DFT results

- NaBiTi2O6 (space group P4/mmm): GGA-PBEsol lowest optical phonon at the zone centre (negative if imaginary) -164.4 cm⁻¹
- MgPbSe2 (space group R-3m): GGA-PBEsol density 6.642 g/cm³, mean distance to the nearest neighbour 2.837 Å, lattice constant a 4.074 Å, lattice constant c 20.32 Å, mean distance from the Mg site to its 6 nearest neighbours 2.770 Å
- Pb3HfZrTiO9 (space group P3m1), +2% biaxial strain parallel to (0001): GGA-PBE hole mass (harmonic mean over directions) 0.737 m_e
- Zn4S3O (space group Cm), +2.4% biaxial strain in the (010) plane, other dimensions held: GGA-PBEsol electron effective mass 0.14 electron masses
- RhSn (space group P63/mmc): GGA-PBE density of states at the Fermi level 0.361 states/eV per atom, mean Fermi velocity 7.952 10⁵ m/s
- GeSiN2O (space group Cc), biaxially strained by +1.5% in the (100) plane, cell otherwise fixed: GGA-PBE mean distance to the nearest neighbour 1.712 Å, shortest distance from O to its first shell of neighbours 1.638 Å, longest distance from O to its first shell of neighbours 1.783 Å
- W2Mo2Ge3Si5 (space group Amm2): GGA-PBE volume 14.3 Å³ per atom
- Bi2RuFeO6 (space group R3): PET-OMat-S (machine-learned potential) (remark: without LO-TO splitting) highest zone-center phonon 607 cm⁻¹
- La3TiAl2O9 (space group P4/mmm), +2% biaxial strain parallel to (001): GGA-PBE magnetic moment 0.04 μB per atom
- InGaAlP3 (space group P3m1), -2% biaxial strain in the (0001) plane: GGA-PBE lattice constant a 3.918 Å, lattice constant c 9.936 Å, density 3.827 g/cm³, mean distance to the nearest neighbour 2.400 Å, shortest distance from Al to its first shell of neighbours 2.364 Å, longest distance from Al to its first shell of neighbours 2.391 Å
- V4Co4N (space group Imm2), -3% strain applied along the [010] axis: PET-OMat-S (machine-learned potential) energy relative to the unstrained cell 5.093 meV/atom, uniaxial stress, positive in tension -5.291 GPa
- Ta2Nb3TiC6 (space group Pm): r²SCAN lattice constant a 5.452 Å, lattice constant b 3.152 Å, lattice constant c 7.715 Å, density 9.526 g/cm³, mean distance to the nearest neighbour 2.208 Å, β of the conventional cell 90.03 °
- In5GaN6 (space group P3m1), -3% [11-20] uniaxial strain, lateral dimensions fixed: GGA-PBEsol energy relative to the unstrained cell 9.703 meV/atom, uniaxial stress, positive in tension -6.930 GPa
- HfZrC2 (space group Fd-3m): LAK (remark: doubtful: it includes the strain energy of another functional's geometry) formation energy -1.00 eV per atom
- Hf3TiS8 (space group P-4m2): HSEsol computed smallest direct gap 1.172 eV
- TaSe2, sheet, uniaxial ε = -0.75% along the shortest lattice translation: GGA-PBE computed band gap 0.00 eV